First-principles data

| Formula | Space group | Case | Method | Remark | Result |
|---|---|---|---|---|---|
| ThCr2Si2-type BaRu2As2 | - | - | MS2 | - | D(E) averaged from about 0.4 eV below to about 0.4 eV above E_F 0.397 states/eV per atom |
| monoclinic Ca4IrCu (001) surface | C2/c | thickness t = 8.0 Å | r2SCAN | - | average distance from each atom to its closest neighbor 2.788 Å; film thickness t from the outermost nuclear positions 6.242 Å; minimum nearest-neighbour distance 2.706 Å |
| trigonal In5GaTeSe5 | P3m1 | neutral V(In) (site 1 of 5), 36-atom supercell, referenced to the pure elements | r2SCAN+D3(BJ) | - | ΔE_f 2.12 eV |
| Ga3Al3P5As | P2 | - | r2SCAN | - | a-axis lattice constant 5.505 Å; lattice constant b 5.499 Å; length of lattice vector c 8.691 Å |
| cubic AlB3N4 | P-43m | neutral V(Al), 64 atoms per supercell | r2SCAN | - | average nearest-neighbor outward relaxation at the defect site -0.018 Å; maximum host-atom displacement 0.056 Å |
| orthorhombic YSO | Cmce | neutral Cu(i), 36 atoms per supercell | r2SCAN-L | doubtful | total magnetization of the cell 0.333 μ_B; largest atomic spin magnetic moment 0.089 μ_B |
| cubic CaLa3Bi4 | Pm-3m | - | r2SCAN | - | D(E) averaged from about 0.4 eV below to about 0.4 eV above E_F 0.714 states/eV per atom |
| orthorhombic IrGe (100) surface | Pnma | thickness t = 5.6 Å | HSE06 | doubtful: it includes the strain energy of another functional's geometry | γ_surf 2.42 J m⁻² |